DFT results

Crystal, System, Functional, Remark, Result
interstitial O near SiO₂-covered polar faces of GaN, "5.1 Å into the GaN from interface 2, the N face, (000-1), of GaN against SiO2, bonded to 4 Ga at charge +2, bonded to 3 Ga at charge -2", r2SCAN, one site in one model; the same calculation in HSE06 missed its lab check, transition level above valence band of GaN (0/-2) 2.18 eV
an N vacancy near the interface of Si3N4 on the polar faces of GaN, "0.8 Å into the GaN from interface 2, the N face, (000-1), of GaN against Si3N4, at a site bonded to 3 Ga + 1 Si", HSE06, one site in one model; a metastable level; this method missed its lab check, transition level above valence band of GaN (+1/0) 2.70 eV; transition level below conduction band of GaN (+1/0) 0.51 eV; transition level above valence band of amorphous Si3N4 (+1/0) 2.42 eV; transition level below conduction band of amorphous Si3N4 (+1/0) 2.03 eV
near-interface N vacancy in Al₂SiO₅/GaN(0001), "3.5 Å into the GaN from interface 2, the N face, (000-1), of GaN against Al2SiO5, at a site bonded to 4 Ga", TASK, one site in one model; a metastable level in HSE06; not converged with the cell's size; an unsure charge correction; the same calculation in HSE06 missed its lab check, transition level above valence band of GaN (+3/+2) 1.06 eV; transition level above valence band of GaN (+2/+1) 0.62 eV
an N vacancy with added S near the interface of Al2O3 on GaN(0001), "1.5 Å into the GaN from interface 1, the Ga face, (0001), of GaN against Al2O3", TASK, one site in one model; one charge is only metastable; its depth differs with its charge; the same calculation in HSE06 missed its lab check, transition level above valence band of GaN (+1/-1) 3.81 eV
gallium vacancy near the heterointerface of pseudomorphic Al₀.₂₅Ga₀.₇₅N grown on GaN(0001), "4.2 Å into the Al0.25Ga0.75N from interface 1, the Ga face, (0001), of GaN against Al0.25Ga0.75N", TASK, one site in one model; a metastable level in HSE06; the defect moves or rebonds away from this site; the same calculation in HSE06 missed its lab check, transition level above valence band of GaN (+3/+2) 0.53 eV
near-interface O vacancy in HfO₂/GaN(0001), "0.8 Å into the amorphous HfO2 from interface 1, the Ga face, (0001), of GaN against HfO2", TASK, one site in one model; a metastable level in HSE06; includes a wider rearrangement of the stack; a lower structure may be missing; the same calculation in HSE06 missed its lab check, transition level above valence band of GaN (+2/+1) 1.53 eV
near-interface H interstitial at coherently strained Al₀.₅Ga₀.₅N on GaN(0001), "5.3 Å into the GaN from interface 1, the Ga face, (0001), of GaN against Al0.5Ga0.5N, bonded to 1 N at charge +1, bonded to 3 Ga at charge -1", HISS, one site in one model; a metastable level in HSE06; the same calculation in HSE06 missed its lab check, transition level above valence band of GaN (0/-1) 2.43 eV